DFT results

beta-Ag8SnSe6 by r2SCAN => K0 41 GPa
H8 O8 Sn1 Sr2 (P2_1/c, monoclinic) by r2SCAN => K0 59 GPa
FeRh4Si2 (R-3m) by r2SCAN => K0 227 GPa
V4 Zn1 (I4/mmm, tetragonal) by r2SCAN => K0 136 GPa
Al1 Ir1 Ti1 Zn1 (F-43m, cubic) by r2SCAN => K0 185 GPa
Co1 Mn6 Pt1 (P4/mmm, tetragonal) by r2SCAN => K0 123 GPa
ordered Hg0.75Zn0.25S (P-43m, cubic) by r2SCAN+rVV10 => K0 66 GPa
La1 Se3 V1 (Pnma, orthorhombic) by r2SCAN => K0 76 GPa
Ag1 Au1 Y2 (P4/mmm, tetragonal) by r2SCAN => K0 83 GPa
Sr3In2Sn3 (Cmcm) by r2SCAN => K0 36 GPa
Bi2 Ca1 Rh1 (P4/nmm, tetragonal) by r2SCAN+rVV10 => K0 54 GPa
TiCu4 (I4/m) by r2SCAN => K0 160 GPa
C12H10Li2N4O10 (P2_1/m, monoclinic) by r2SCAN+rVV10 => K0 31 GPa
C22H24O6S2 (P-1, triclinic) by r2SCAN+rVV10 => K0 14 GPa
F6 Ni1 Ti1 (R-3, rhombohedral) by r2SCAN+U => K0 23 GPa
Ag3 Ba2 Mg1 Sb4 (P-4m2, tetragonal) by r2SCAN+rVV10 => K0 56 GPa
Ca2 La1 Mg9 (R-3m, rhombohedral) by r2SCAN => K0 35 GPa
Al8 Hf1 Y3 (R3m, rhombohedral) by r2SCAN => K0 94 GPa
Co1 F6 Fe1 (P-1, triclinic) by r2SCAN+U => K0 28 GPa
S8 Ta4 Zr1 (P6_3/mmc, hexagonal) by r2SCAN => K0 99 GPa
Hf1 N1 Nb2 (P4/nmm, tetragonal) by r2SCAN => K0 205 GPa
Ge1 S7 Sb4 (P2_1/m, monoclinic) by r2SCAN+rVV10 => K0 28 GPa
C20H10F2N2O2 (P-1) by r2SCAN+rVV10 => K0 14 GPa
Mo1 Ti4 V2 (R-3m, rhombohedral) by r2SCAN => K0 130 GPa
La6NiAg (I4/mmm) by r2SCAN => K0 36 GPa
O6 Rh1 Sr2 Zn1 (I4/m, tetragonal) by r2SCAN => K0 147 GPa
Ca3AgIn3Si2 (P-62m) by r2SCAN => K0 57 GPa
Ag2 Cu1 In4 (C2/m, monoclinic) by r2SCAN => K0 67 GPa
Pt2 Tm1 (Fd-3m, cubic) by r2SCAN => K0 187 GPa
Hf1 Mn1 O12 S3 (R3c, rhombohedral) by r2SCAN+U => K0 66 GPa
Pt6 Ti5 Zn1 (Immm, orthorhombic) by r2SCAN => K0 207 GPa
Bi2 Mn1 Ni1 O6 (C2/c, monoclinic) by r2SCAN+U => K0 137 GPa